oxygen vacancy near the GeO2/Ge(001) interface (2.5 Å into the amorphous GeO2 from interface 2, at a site bonded to 2 Ge) was studied in HISS (remark: one site in one model; one charge is only metastable; the same calculation in HSE06 missed its lab check), where its E(0/-1) − EV, with EV of Ge equals 1.44 eV. Within r²SCAN, oxygen vacancy near the Al2O3/Ge(001) interface (3.4 Å into the amorphous Al2O3 from interface 2, the lower (001) face of Ge against Al2O3, at a site bonded to 3 Al) (remark: one site in one model; one charge is only metastable; a nearby site is lower; a lower state of another sort isn't counted; includes a wider rearrangement of the stack; not converged with the cell's size; a lower structure may be missing; the same calculation in HSE06 missed its lab check) is found to have an E(+2/+1) − EV, with EV of Ge of 0.84 eV and an E(+2/0) − EV, with EV of Ge of 0.75 eV.